DFT results

Compound, Space group, System, Theory, Remark, Result
amorphous InGaZnO4, -, "Zn atom (neighbours O at 1.91, 2.10, 2.13, 2.16 and 2.18 Å; nearest metal Ga at 2.81 Å; 2.59 Å from the defect) at interstitial H (charge 0; as H on metal; nearest metals Zn at 2.0 Å, Ga at 2.3 Å, Ga at 2.5 Å, Zn at 2.6 Å and Zn at 2.7 Å)", r²SCAN, a learned potential made the glass; the structure isn't a minimum in HSE06; this form is never the stable one in HSE06, net s spin on the atom (in its PAW sphere) -0.002 electrons; net p spin on the atom (in its PAW sphere) -0.002 electrons; net d spin on the atom (in its PAW sphere) 0.003 electrons
Ta2N, P-3m1, "randomly placed H atoms on N sites, 12.1 per 100 lattice sites, or 36% of the N sites", PBEsol, "a cell changed shape, which a film might not allow", shortest distance from H to the nearest H 2.71 Å; shortest distance from H to the nearest N 2.82 Å; shortest distance from H to the nearest Ta 1.96 Å; shortest distance from N to the nearest N 2.94 Å; shortest distance from N to the nearest Ta 2.08 Å; shortest distance from Ta to the nearest Ta 2.73 Å
gaseous MoHF3, -, -, PBE0-D3(BJ), -, energy of the broken-symmetry singlet relative to the triplet 39.9 kJ/mol
oxidative reaction of H2O2 with the Si–H bond of Si(GeH3)3–H (a molecular model of SiGe) in aqueous medium, -, "1 M etchant, +3 explicit H2O, multi-step oxidation", ωB97M-V/C-PCM//B3LYP-D4, this method missed its lab check, "Gibbs energy barrier at 25 °C (largest rise from the reactants or any minimum reached first) 150.1 kJ/mol; log10 of the Eyring rate per bond in s⁻¹ (25 °C, 1 mol/L of etchant) -13.5"
"otherwise clean Si(001)-2×1, with its top layer of Ge", -, "reaction Cl* + H* → HCl(g) (recombinative desorption) at the two atoms of one dimer (Ge-Cl and Ge-H), 2.36 nm² cell", rev-vdW-DF2//r²SCAN+rVV10, not checked against measurements, "reaction energy (to the separated products) 1.66 eV; reaction energy (to the adsorbed products, before desorption) 1.37 eV; desorption energy of the gaseous product 0.28 eV"
the gas-phase reaction Ir(EtCp)(cod) → Ir(cod) + EtCp, -, "cod: 1,5-cyclooctadiene", ωB97M-V//PBE0-D3(BJ), not checked against measurements, reaction enthalpy at 298 K 481.6 kJ/mol
bulk crystalline ZrF4, C2/c, etch reaction ZrF4(s) + 3 HCl(g) → ZrFCl3(g) + 3 HF(g), ωB97M-V//r²SCAN+rVV10, only r2SCAN+rVV10 has a lab check's verdict, overall reaction energy per atom removed 3.28 eV
vapor-phase elimination of atomic Cl from SbHCl2 to give SbHCl, -, -, B2GP-PLYP-D3(BJ)//ωB97X-D3(BJ), not checked against measurements, bond dissociation energy at 0 K 3.25 eV
"one yttrium atom on an unsupported, defect-free monolayer of GaS", -, -, RPBE on r²SCAN+rVV10 geometries, not checked against measurements; a trap on the path costs more to leave; assumes that the spin changes freely, barrier to pass through the sheet from where it lands 0.51 eV
vanadium disilicide (VSi2), P6222, "H interstitial migration, at the highest-energy transition state for diffusion along [001], H coordinated by 1 V and 3 Si", r²SCAN, -, Bader charge of H -0.77 e; Bader volume of H 4.2 Å³
"Mg-substituted InAs (F-43m, In-site dopant fraction 6.25%, dopant concentration 1.1×10²¹ cm⁻³)", -, "periodically repeated neutral impurity, at the pure host's r2SCAN+rVV10 lattice constants, SOC not included", HSE06 on r²SCAN geometries, this method missed its lab check, rise of the absorption edge 0.705 eV; optical effective mass of the holes 0.498 m_e; unscreened plasma energy 1.75 eV
rhombohedral dibismuth tritelluride, -, "C replacing Te, 6c site, 3 Bi and 2 Te neighbors at an average distance of 3.36 Å", DD-RSH-CAM, this charge state isn't settled, "distance from the C atom to its nearest neighbour, Te (charge +4) 2.01 Å; displacement of the C atom from the lattice site (charge +4) 4.57 Å; distance from the C atom to its nearest neighbour, Te (charge +1) 2.12 Å; displacement of the C atom from the lattice site (charge +1) 1.18 Å; distance from the C atom to its nearest neighbour, Bi (charge -1) 2.33 Å; displacement of the C atom from the lattice site (charge -1) 0.94 Å"
Ge–Ge oxidation in Ge(GeH3)F2–GeH3 (Ge cluster model) by HO2⁻(aq), -, "1 M etchant, +3 explicit H2O, multi-step oxidation", r²SCAN-D4/SMD//B3LYP-D4, "this method missed its lab check; no saddle was found, so a constrained structure stands in for it", "Gibbs energy of the first transition state relative to the separated reactants (Ge-O forms, 25 °C) 16.5 kJ/mol"
gaseous Al(SH)3⁻, -, "doublet, anion of: tris(sulfanyl)aluminium", ωB97X-D3(BJ), -, Al-S distance (center to ligand) 2.277 Å; smallest S-Al-S angle 103 degrees; largest S-Al-S angle 111 degrees
zinc blende ZnO with Ca on 50% of the cation sites, -, "stress-free, one quasi-random Zn24Ca24O48 cell", r²SCAN+rVV10, not checked against measurements, lattice constant a 4.841 Å
Pca2_1 HfO2 (001) slab in vacuum (6 cation layers), -, "c polar, 52 Å² 1×2 cell, 2 × (OH⁻ on the P+ surface, H⁺ on the P− surface), 2 Sm replacing Hf in the outermost cation layer at P+, 1 oxygen vacancy per cell", LDA on r²SCAN+rVV10 geometries, the same calculation in r2SCAN+rVV10 missed its lab check; includes a lasting rearrangement of the host; the doped film is only metastable with the dopants in the middle, segregation energy from the film's middle (negative if favorable) -0.358 eV per Sm
a-Si3N4 with an areal density of 4.3 per nm² for NH2 and 4.3 per nm² for NH, -, "H2 adsorbed on a full inhibitor layer of acetic acid (bound by AcOH + NH2* → C2H3O2* + NH3; 4.3 per nm²), supercell area of 1.16 nm²", r²SCAN+rVV10, one patch of a glass that a learned potential made; the slab has a lower form, "change in the cell's dipole moment on adsorption (positive if its positive end points outward) 0.00 e Å; zero-point correction to the adsorption energy 0.05 eV; harmonic entropy of adsorption (250 °C, 1 bar) -70 J/(mol K)"
"a stack of MoSe2, WSe2 and WSe2 (bottom to top) in AbA BcB CaC stacking", -, "sites lettered from the bottom, anions in capitals, strained to a common lattice", r²SCAN+rVV10, not checked against measurements, lattice constant 3.303 Å; biaxial strain of the MoSe2 layer 0.02 %; biaxial strain of the WSe2 layer -0.01 %; interlayer binding energy (per interface) 21.56 meV/Å²; electrostatic potential step (vacuum above minus below) -60.2 mV; out-of-plane 2D polarization (positive upward) -0.533 pC/m
baddeleyite-type HfO2 (P21/c) containing compensating V_O on 1.56% of the O sublattice and 6.25% Y (cation basis) that fills in turn neighboring cation planes whose normal is the polar phase's b axis, -, unstrained Hf30Y2O63 supercell, r²SCAN+rVV10, -, shortest edge of the pseudocubic cell 5.114 Å; middle edge of the pseudocubic cell 5.196 Å; longest edge of the pseudocubic cell 5.280 Å
amorphous Ga-Zn-O with Ga:Zn = 1:2, -, "Zn atom (neighbours O at 1.94, 1.95 and 2.01 Å; nearest metal Zn at 2.90 Å; 3.78 Å from the defect) at an O vacancy holding one H (charge 0; as H on metal; the missing O was bonded to 1 Ga and 3 Zn; nearest metals Zn at 1.7 Å, Zn at 1.9 Å, Zn at 2.3 Å, Ga at 2.7 Å and Zn at 3.3 Å)", r²SCAN, not checked against measurements; a learned potential made the glass; the isotropic part lacks core polarization; this form is never the stable one in HSE06, isotropic ⁶⁷Zn hyperfine coupling 122 MHz; principal ⁶⁷Zn hyperfine value (smallest in size) 116 MHz; principal ⁶⁷Zn hyperfine value (middle in size) 118 MHz; principal ⁶⁷Zn hyperfine value (largest in size) 132 MHz
the aqueous cleavage of the Si-O bond of Si(OH)3-OSi(OH)F2 (a cluster model of SiO2) by HF, -, "3 further explicit waters, etchant at 1 mol/L, associative path", r²SCAN-D4/SMD//B3LYP-D4, this method missed its lab check, "Gibbs energy of the reactant complex relative to the separated reactants (25 °C) -1.2 kJ/mol; Gibbs energy of the first transition state relative to the separated reactants (Si-F forms and 2 H transfers, 25 °C) 28.3 kJ/mol; Gibbs energy of the intermediate relative to the separated reactants (adduct, 25 °C) 15.1 kJ/mol; Gibbs energy of the second transition state relative to the separated reactants (Si-O breaks and H transfer, 25 °C) 28.3 kJ/mol; Gibbs energy of the product complex relative to the separated reactants (25 °C) -7.3 kJ/mol"
gaseous NbCl3, -, -, PBE0-D3(BJ), -, dipole moment 0.95 D; HOMO energy -6.39 eV; calculated HOMO-LUMO gap 2.85 eV; zero-point energy 8.4 kJ/mol; standard entropy at 298 K 355 J/(mol K)
wurtzite ZnO, P63mc, "Cu on Zn's site next to a vacancy of Zn, charge -2, spin 1/2, about Cs symmetry, nucleus: O with 1 Cu at 1.92 Å and 3 Zn at 1.94 to 1.98 Å, 1.92 Å from the atom with the most spin", HSE06, -, isotropic ¹⁷O hyperfine coupling a -12.1 MHz; axial ¹⁷O hyperfine coupling b (A∥ = a + 2b) -7.25 MHz; quadrupole coupling eQVzz/h of ¹⁷O -0.37 MHz; field-gradient asymmetry η 0.52; net spin on the atom (in its Voronoi cell) 0.037 electrons; net s spin on the atom (in its PAW sphere) 0.002 electrons
gaseous Fe(CO)2(NO), -, name: dicarbonyl(nitrosyl)iron, ωB97M-V//ωB97X-D3(BJ), not checked against measurements; spin-contaminated, vertical ionization energy 7.64 eV; adiabatic ionization energy 7.09 eV; vertical electron affinity 1.30 eV